Simulation summary

compound; theory; result
CaTiO3(100) (Pnma)/SrTiO3(110) (Pm-3m) interface, lattice match 3; r2SCAN+rVV10 with HSE06 band edges; "hole barrier from CaTiO3 into SrTiO3 -0.525 eV; electron barrier from SrTiO3 into CaTiO3 0.0661 eV"
Cmcm Sr2Ta2O7(010) on P-4m2 Si3Ge(112) [diamond structure (110)]; r2SCAN+rVV10 with HSE06 band edges; "hole barrier from Sr2Ta2O7 into Si3Ge -3.74 eV; electron barrier from Si3Ge into Sr2Ta2O7 -0.213 eV"